First-principles data

| crystal | system | theory | remark | stable charge from the valence band maximum to the conduction band minimum of In0.5Ga0.5As [e] |
|---|---|---|---|---|
| interstitial H near the interface of Al2O3 on In0.5Ga0.5As(110) | 0.1 Å into the In0.5Ga0.5As from interface 2, the lower (110) face of In0.5Ga0.5As against Al2O3, bonded to 1 As at charge +1, bonded to 1 Ga at charge -1 | r2SCAN | one site in one model; shallow levels aren't counted; its depth differs with its charge | 1 |